DFT results

RPBE gives Sn substituting for Rh at the Σ5 (310)[001] symmetric tilt grain boundary in RhAl with the CsCl structure (one solute atom per 0.84 nm²) (remark: not checked against measurements) a segregation energy at the most stable site, relative to a substitutional site in bulk RhAl (negative = favorable segregation) of -2.65 eV.